First-principles data

Crystal; System; Functional; Remark; Result
monoclinic (P21/c) HfO2 with Tb on 6.25% of the cation sites and compensating vacancies on 1.56% of the O sites; stress-free, one quasi-random Hf30Tb2O63 cell; DFT (PBEsol); -; "tr(ε^S)/3 (static, relative) 18.0; lowest eigenvalue of the clamped static dielectric tensor 15.2; second-largest principal static permittivity at constant strain 18.5; highest principal static k value at fixed strain 20.3"
tetragonal (P42/nmc) Hf0.5Zr0.5O2:Al,H with Al at a cation-site fraction of 3.12% and H at an anion-site fraction of 1.56%; cell and ions relaxed to zero stress, single Zr16Hf15AlO63H SQS cell; r2SCAN meta-GGA; "the same calculation in r2SCAN+rVV10 missed its lab check; the cell is held, and may deform if free; functionals disagree widely"; "tr(ε^S)/3 (static, relative) 59.7; lowest eigenvalue of the clamped static dielectric tensor 18.0; second-largest principal static permittivity at constant strain 61.4; highest principal static k value at fixed strain 99.7"
perovskite-type SrTiO3 in which calcium replaces 6 of the strontium atoms and zirconium replaces 6 of the titanium atoms in 8 formula units; one stress-free quasi-random supercell, space group: P1, pseudocubic axes: a ≤ b ≤ c, single domain, temperature: 0 K, strain: fixed; r2SCAN+rVV10 with PBEsol's Born charges and ε∞; "this method missed its lab check; the perovskite cell's tilts and polarity may come from its cation order; the cell is polar, so this may be a frozen ferroelectric's response; omits the quantum motion that keeps real SrTiO3 non-polar"; "mean static relative permittivity 46.3; static dielectric constant along a 62.4; static κ along the b axis 45.5; ε_c(0) 30.9"
perovskite SrZrO3 with 2 substitutional In_Zr and 1 V_O in 8 formula units; minimum-energy configuration among those sampled, fully optimized, Pm symmetry, a ≤ b ≤ c in pseudocubic notation, monodomain, clamped-cell response at 0 K; DFT-LDA; the same calculation in r2SCAN+rVV10 missed its lab check; "mean static relative permittivity 26.3; static dielectric constant along a 30.0; static κ along the b axis 24.2; ε_c(0) 24.8"
holmium-doped tetragonal ZrO2 (space group P42/nmc) with Ho on 18.8% of its cation sites and compensating vacancies on 4.69% of its O sites; cell and ions relaxed to zero stress, single Zr26Ho6O61 SQS cell; DFT (PBEsol); "the same calculation in r2SCAN+rVV10 missed its lab check; the tetragonal cell is distorted, and is tetragonal only on average; nearer to cubic than to tetragonal"; "tr(ε^S)/3 (static, relative) 35.3; lowest eigenvalue of the clamped static dielectric tensor 33.0; second-largest principal static permittivity at constant strain 35.4; highest principal static k value at fixed strain 37.4"
P42/nmc tetragonal ZrO2 containing 6.25% scandium and 3.12% tungsten on the metal sites; cell and ions relaxed to zero stress, single Zr29Sc2WO64 SQS cell; r2SCAN+rVV10; "this method missed its lab check; the cell is held, and may deform if free"; "tr(ε^S)/3 (static, relative) 46.8; lowest eigenvalue of the clamped static dielectric tensor 20.2; second-largest principal static permittivity at constant strain 56.9; highest principal static k value at fixed strain 63.2"
tetragonal (P42/nmc) HfO2:N,H with anion-site concentrations of 1.56% N and 1.56% H; fully relaxed Hf32O62NH supercell; r2SCAN meta-GGA; "the same calculation in r2SCAN+rVV10 missed its lab check; functionals disagree widely"; "tr(ε^S)/3 (static, relative) 114.7; lowest eigenvalue of the clamped static dielectric tensor 17.9; second-largest principal static permittivity at constant strain 129.4; highest principal static k value at fixed strain 196.7"
Ge-doped rock-salt MgO with 2 Mg vacancies (2 Ge for Mg in 16 formula units); lowest-energy ordering found, zero-stress cell, space group P4/mmm, pseudocubic lattice parameters a ≤ b ≤ c, single domain at 0 K under fixed strain; DFT-LDA; "the same calculation in r2SCAN+rVV10 missed its lab check; a very soft mode makes the permittivity uncertain along one axis; functionals disagree over twofold along one direction; functionals disagree on whether it's polar; r2SCAN+rVV10 misses the rise in permittivity seen in real (Be,Mg)O films"; "mean static relative permittivity 49.9; static dielectric constant along a 131; static κ along the b axis 9.13; ε_c(0) 9.13"
polar orthorhombic (Pca21) Hf0.5Zr0.5O2 with Al on 6.25% of the cation sites and P on 6.25% of the cation sites; cell and ions relaxed to zero stress, single Hf14Zr14Al2P2O64 SQS cell; r2SCAN+rVV10; -; "tr(ε^S)/3 (static, relative) 24.2; static dielectric tensor component ε_11 at fixed strain, with 1 along the long axis a 19.6; low-frequency dielectric constant along [010], clamped cell 24.4; ε_c at fixed strain (static, polar axis) 28.7"
polar orthorhombic (Pca21) HfO2 with Sc on 6.25% of the cation sites and H on 3.12% of the anion sites; cell and ions relaxed to zero stress, single Hf30Sc2O62H2 SQS cell; DFT-LDA; -; "tr(ε^S)/3 (static, relative) 20.7; static dielectric tensor component ε_11 at fixed strain, with 1 along the long axis a 18.6; low-frequency dielectric constant along [010], clamped cell 22.4; ε_c at fixed strain (static, polar axis) 21.2"
perovskite BaZrO3 with 1 Zn for Ba in 8 formula units; stress-free, space group P1, pseudocubic axes a ≤ b ≤ c, single domain at 0 K and fixed strain; DFT (PBEsol); "the same calculation in r2SCAN+rVV10 missed its lab check; the cell is polar, so this may be a frozen ferroelectric's response"; "mean static relative permittivity 38.2; static dielectric constant along a 38.9; static κ along the b axis 38.9; ε_c(0) 36.9"
polar Pca2₁ phase of Hf0.5Zr0.5O2 with 6.25 cat.% Na and compensating vacancies on 4.69% of O sites; cell and ions relaxed to zero stress, single Hf15Zr15Na2O61 SQS cell; HSE06 hybrid DFT; linear only in small fields; "tr(ε^S)/3 (static, relative) 26.3; static dielectric tensor component ε_11 at fixed strain, with 1 along the long axis a 21.4; low-frequency dielectric constant along [010], clamped cell 23.7; ε_c at fixed strain (static, polar axis) 33.9"
defective anatase TiO2 (12 f.u. cell, 4 Ti → P, 1 Ti vacancy); energetically most favorable arrangement found, stress-free cell (P1), referred to ideal anatase axes with a ≤ b, mechanically clamped single-domain response at 0 K; DFT (PBEsol); "the same calculation in r2SCAN+rVV10 missed its lab check; the anatase cell is partly reconstructed"; "mean static relative permittivity 21.8; static dielectric constant along a 20.1; static κ along the b axis 28.9; ε_c(0) 16.3"
monoclinic (P21/c) HfO2 with Al on 3.12% of the cation sites, Y on 3.12% of the cation sites and compensating vacancies on 1.56% of the O sites; stress-free, one quasi-random Hf30AlYO63 cell; r2SCAN+rVV10; -; "tr(ε^S)/3 (static, relative) 17.3; lowest eigenvalue of the clamped static dielectric tensor 14.8; second-largest principal static permittivity at constant strain 18.3; highest principal static k value at fixed strain 19.0"
Sr4Ti3O10 in the Ruddlesden-Popper structure with 4 substitutional Ba on the Sr sublattice per 2-formula-unit cell; lowest arrangement found, stress-free, space group Fmm2, the ideal Ruddlesden-Popper cell's axes a ≤ b, single domain at 0 K and fixed strain; r2SCAN+rVV10 with PBEsol's Born charges and ε∞; "this method missed its lab check; functionals disagree over twofold along one direction; functionals disagree on whether it's polar; the cell is polar, so this may be a frozen ferroelectric's response"; "mean static relative permittivity 142; static dielectric constant along a 189; static κ along the b axis 189; ε_c(0) 46.9"
P21/c ZrO2 with 6.25% of the cations replaced by Na, charge-balanced by O vacancies at 4.69% site concentration; cell and ions relaxed to zero stress, single Zr30Na2O61 SQS cell; DFT-LDA; -; "tr(ε^S)/3 (static, relative) 18.4; lowest eigenvalue of the clamped static dielectric tensor 15.7; second-largest principal static permittivity at constant strain 19.3; highest principal static k value at fixed strain 20.3"